Compound  Case  Theory  Remark  Intrinsic-atomic-orbital (IAO) charge of C (ground state) [e]
SiO₂/4H-SiC (polar faces, model 3)  C atom (bonded to 1 H at 1.10 Å and 3 Si at 1.92 to 1.97 Å; bonded to the added H; 3.8 Å into the 4H-SiC from the interface at the Si face (0001) of 4H-SiC) at interstitial H (charge +1; 4.5 Å into the 4H-SiC from the interface at the Si face (0001) of 4H-SiC) in a stack  HSE06  one small model of the interface  -1.00